Simulation summary

the reaction Ru(Me-amd)2(CO)2* → Ru(Me-amd)2(CO)* + CO* on Ru(0001) precovered with 5.0 CH3 per nm² (1.59 nm² cell, Me-amd: N,N'-dimethylacetamidinate) was studied in r2SCAN+rVV10//rev-vdW-DF2 (remark: the same calculation in rev-vdW-DF2 missed its lab check on clean surfaces' barriers), where its activation barrier from the adsorbed reactant equals 0.65 eV. the reaction IrO(chd)* → IrO* + chd* on Ir(100) (chd: 1,3-cyclohexadiene) was studied in r2SCAN+rVV10//rev-vdW-DF2 (remark: the same calculation in rev-vdW-DF2 missed its lab check; the barrier may be far too high, as the path may not begin at the reactant's lowest pose; DFT didn't follow the whole path; the saddle is mainly another motion than the bond's breaking), where its activation barrier from the adsorbed reactant equals 1.31 eV.